Calculated properties

1. gallium nitride (GaN), In_Ga–Vac_Ga, charge 0, spin 3/2, about Cs symmetry, nucleus: Ga with 4 N at 1.92 to 1.94 Å, 1.94 Å from the atom with the most spin, mean of 2 alike: PBEsol on HSE06 geometries ⁶⁹Ga nuclear quadrupole coupling eQV_zz/h 11.2 MHz, integrated spin magnetization in the atom's Voronoi volume -0.001 electrons